First-principles data

| crystal | space group | system | functional | result |
|---|---|---|---|---|
| LiCrF4 | P2/m | - | DFT-PBE | V/N 11 Å³ per atom |
| Co2Ni2Cu | - | (001)-oriented slab, thickness ≈ 12 Å, indices referred to the ordered cell, Ir substituted for the outermost Co | DFT-PBE | WF 5.4 eV |
| Ni4GeSi | Pmn21 | - | r2SCAN+SOC | N(E) within ~0.4 eV of EF 0.414 states/eV per atom |
| rock-salt ScN (001) surface | Fm-3m | 4.5 Å thick | DFT-PBE | IP 3.3 eV |
| Ni2GeSi (010) surface | P21/m | 3.4 Å thick | DFT-PBE | surface energy σ 1.3 J/m^2 |
| Al2Cu | - | (101) film, about 8 Å thick, with Ru for the outermost Cu | DFT-PBEsol | mean distance to the closest neighbouring atom 2.424 Å; distance between the outermost atomic planes 6.568 Å; minimum distance d_min from a substitution site to any atom in the rest of the slab 2.399 Å |
| SnGe4STe4 | P1 | neutral vacancy on the Te sublattice (VTe) (site 2 of 4), relative to the pure elements, supercell of 30 atoms | rVV10 | formation energy 2.4 eV |
| NiCu4 (10-11) surface | R-3m | 6.5 Å thick | DFT-PBE | N(E) within ~0.2 eV of EF 0.596 states/eV per atom |
| Ga3P2Sb | I-4m2 | neutral vacancy on the P sublattice (VP), periodic cell with 30 atoms | DFT-PBEsol | average outward relaxation of the first-neighbor shell around the defect -0.357 Å; maximum displacement of a host atom from its unrelaxed position 0.708 Å |
| H4SnN2F2 | C2/m | - | vdW-DF-C09 | CBM effective mass 0.40 m_0 |
| LiAuSn2 | P-3m1 | - | DFT (LDA) | formation energy -0.3 eV/atom |
| 2H-NbS2 | - | isolated sheet, 1L | rev-vdW-DF2 | WF 6.3 eV |